Simulation summary

compound, system, functional, remark, quadrupole coupling C_Q of ¹⁷O [MHz]
a-In–Ga–Zn–O with cation ratio In:Ga:Zn = 1:3:2, "O atom (bonded to 1 In, 1 Ga and 2 Zn; 3.34 Å from the defect) at an O vacancy (charge 0; the missing O was bonded to 1 In, 1 Ga and 1 Zn; nearest metals Ga at 1.4 Å, Zn at 1.6 Å, In at 2.4 Å, Ga at 3.1 Å and In at 3.4 Å)", HSE06 on r2SCAN geometries, such values missed their lab check; a learned potential made the glass, -2.78